(111) face of bare aluminum, ordered monolayer of the phosphonic acid C12H27O3P (R-PO(OH)2 → RPO3* + H2, R = dodecyl), coverage 4.84 molecules nm⁻², 1 per surface cell
functional: r²SCAN+rVV10 on rev-vdW-DF2 geometries
remark: this kind of calculation missed its lab check; such changes were mostly too negative; a thicker slab binds a little more weakly; the molecules pull a cation off the surface, and may etch it
change in work function on coating: -1.88 eV